Computed values

Task: estimate the r²SCAN result for RuAsP (Pmn21) (remark: signs depend on the cell's orientation).
Answer: ions' part of the Pockels coefficient (r33) -0.36 pm/V, ions' part of the Pockels coefficient (r13) -0.16 pm/V, ions' part of the Pockels coefficient (r23) -0.48 pm/V, ions' part of the Pockels coefficient (r51) 0.09 pm/V and ions' part of the Pockels coefficient (r42) -0.03 pm/V